Q: What does DFT-PBE give for TiGeO4 (space group Cmmm) (+1.6% biaxial strain in the (001) plane)?
A: The unit-cell parameter a is 6.581 Å, the lattice constant b is 6.609 Å, the lattice parameter c is 2.895 Å, the crystal density is 4.866 g cm⁻³, the avg. NN distance r_NN is 1.928 Å and the min. Ti–1NN distance is 1.943 Å.